DFT results

PBE+D3(BJ) predicts that the Br_S defect in trigonal MoSTe [#164] (1 out of 8) (remark: doubtful) has a net spin moment of the cell of 0.172 μB and a largest spin moment on one atom of 0.042 μB. r2SCAN predicts that a vanadium-for-molybdenum substitution in tetragonal disodium molybdate [#141] (1 out of 4) has a net spin moment of the cell of 1 μB and a largest spin moment on one atom of 0.236 μB. PBE+D3(BJ) gives the I_Se defect (site 1 of 3) in trigonal ordered GaSe₀.₇₅S₀.₂₅ [#156] (I doping level: 8.33%) (remark: doubtful) a net spin moment of the cell of 0.111 μB and a largest spin moment on one atom of 0.005 μB. PBE+D3(BJ) gives the neutral In_Se defect in beta-indium(II) selenide (calculated in a cell of 32 atoms) (remark: doubtful) a net spin moment of the cell of 0.343 μB and a largest spin moment on one atom of 0.044 μB. MS2 predicts that the neutral V_N defect in willemite-II trisilicon tetranitride (calculated in a cell of 28 atoms) has a net spin moment of the cell of 1 μB and a largest spin moment on one atom of 0.099 μB. PBEsol gives the neutral V_Cl defect in cubic Ca₃AsCl₃ [#221] (calculated in a cell of 28 atoms) a net spin moment of the cell of 1 μB and a largest spin moment on one atom of 0.022 μB. r2SCAN predicts that Si substituting for N in wurtzite InN [P63mc] (1 in 18) has a net spin moment of the cell of 1.074 μB and a largest spin moment on one atom of 0.172 μB. vdW-DF2 gives the neutral Se_Sb defect in a sheet of GeBiSbSe₄ (calculated in a cell of 28 atoms) (remark: doubtful) a net spin moment of the cell of 0.000 μB and a largest spin moment on one atom of 0.000 μB. PBE gives the neutral V_Co defect (6-fold site) in tetragonal tricobalt tetraoxide [#141] (calculated in a cell of 28 atoms) (remark: doubtful: the moment doesn't fit the electron count, so bands are partly filled on this k-mesh) a net spin moment of the cell of 12.62 μB and a largest spin moment on one atom of 2.379 μB. r2SCAN+D4 predicts that a neutral Sb vacancy in BSbO4 [I-4] (24-atom cell) has a net spin moment of the cell of 5 μB and a largest spin moment on one atom of 1.017 μB. PBEsol gives the Fe_Al defect in trigonal ordered In₀.₅Al₀.₅N [#156] (at a (0001) biaxial strain of +1.6% (ordered structure's axes), site fraction 1/9) a net spin moment of the cell of 5.001 μB and a largest spin moment on one atom of 3.714 μB. LDA predicts that the neutral V_Al defect in hexagonal InAlS₃ [#194] (calculated in a cell of 30 atoms) (remark: doubtful) has a net spin moment of the cell of 0.204 μB and a largest spin moment on one atom of 0.021 μB. PBE gives the neutral V_Hf defect (site 1 of 3) in triclinic ordered Hf₀.₇₅Zr₀.₂₅O₂ [#1] (calculated in a cell of 24 atoms) (remark: doubtful) a net spin moment of the cell of 4 μB and a largest spin moment on one atom of 0.725 μB. PBE predicts that the neutral Cᵢ defect in rocksalt barium monotelluride [#225] (calculated in a cell of 32 atoms) has a net spin moment of the cell of 2 μB. PBEsol+U gives the N_O defect (site 3 of 8) in triclinic LiCuPO₄ [#2] (1 out of 16) a net spin moment of the cell of 5 μB and a largest spin moment on one atom of 0.959 μB. PBE predicts that the Sb_Cd defect in trigonal ordered Cd₀.₂₅Zn₀.₇₅S [#156] (1 out of 4) (remark: doubtful: the moment doesn't fit the electron count, so bands are partly filled on this k-mesh) has a net spin moment of the cell of 0.889 μB and a largest spin moment on one atom of 0.163 μB. PBE predicts that the neutral V_Sn defect in orthorhombic ordered Sn₀.₅Ge₀.₅O₂ [#65] (calculated in a cell of 24 atoms) (remark: doubtful) has a net spin moment of the cell of 3.969 μB. PBEsol gives Au substituting for Cd (next to 1 S and 3 Se) in Cd2Zn2S3Se [P3m1] (1 in 8) (remark: doubtful: the moment doesn't fit the electron count, so bands are partly filled on this k-mesh) a net spin moment of the cell of 0.556 μB and a largest spin moment on one atom of 0.104 μB. PBEsol predicts that P substituting for Te in MgZn3S3Te [P3m1] (1 in 4) (remark: doubtful: the moment doesn't fit the electron count, so bands are partly filled on this k-mesh) has a net spin moment of the cell of 0.556 μB and a largest spin moment on one atom of 0.071 μB. PBE gives a neutral Mo vacancy in WMoO6 [P4mm] (32-atom cell) a net spin moment of the cell of 4 μB and a largest spin moment on one atom of 2.107 μB. LDA predicts that the Pb_Bi defect (6-fold site) in rhombohedral LaBi₂FeO₆ [#146] (1 out of 8) has a net spin moment of the cell of 19 μB and a largest spin moment on one atom of 4.081 μB. r2SCAN predicts that F substituting for O (next to 1 Fe and 2 Sb) in FeSbO4 [Cmmm] (1 in 16) (remark: doubtful) has a net spin moment of the cell of 0.111 μB and a largest spin moment on one atom of 3.903 μB. LDA predicts that the Pb_Al defect (site 2 of 4) in monoclinic ordered AlAs₀.₈₇₅Sb₀.₁₂₅ [#5] (1 out of 16) (remark: doubtful: the moment doesn't fit the electron count, so bands are partly filled on this k-mesh) has a net spin moment of the cell of 0.660 μB and a largest spin moment on one atom of 0.146 μB. PBE gives the Ta_Zr defect in tetragonal zirconium oxide (Ta doping level: 25%) a net spin moment of the cell of 0.952 μB. PBE gives a neutral Al interstitial in Al2NP [P3m1] (36-atom cell) (remark: doubtful) a net spin moment of the cell of 0.481 μB and a largest spin moment on one atom of 0.012 μB. r2SCAN+D3(BJ) predicts that Li8BC7 [Fmm2] (close pair) has a net spin moment of the cell of 2 μB and a largest spin moment on one atom of 0.182 μB. revTPSS gives a neutral Mo-on-Te antisite in Mo2S2SeTe [P3m1] (24-atom cell) a net spin moment of the cell of 1.999 μB and a largest spin moment on one atom of 1.488 μB. PBE+D3(BJ) predicts that the As_S defect (next to 2 Si) in tetragonal ordered Sn₀.₅Si₀.₅S₂ [#115] (1 out of 16) (remark: doubtful) has a net spin moment of the cell of 0.332 μB and a largest spin moment on one atom of 0.116 μB. revTPSS gives the N_O defect (next to 1 Hf and 1 Sn) in orthorhombic HfSnO₄ [#51] (N doping level: 12.5%) a net spin moment of the cell of 1 μB and a largest spin moment on one atom of 0.570 μB. PBE+rVV10L+U predicts that the Al_Si defect in rhombohedral chromium silicon tritelluride [#148] (1 out of 6) (remark: doubtful: the moment doesn't fit the electron count, so bands are partly filled on this k-mesh) has a net spin moment of the cell of 18.06 μB and a largest spin moment on one atom of 3.601 μB. PBEsol predicts that a neutral Sc vacancy in ScInAl2N4 [P2/m] (32-atom cell) (remark: doubtful) has a net spin moment of the cell of 1.005 μB. r2SCAN predicts that the Pb_Al defect (3-fold site) in trigonal ordered Al₂.₅Ga₀.₅N₂P [#157] (Pb doping level: 20%) (remark: doubtful) has a net spin moment of the cell of 0.500 μB and a largest spin moment on one atom of 0.054 μB.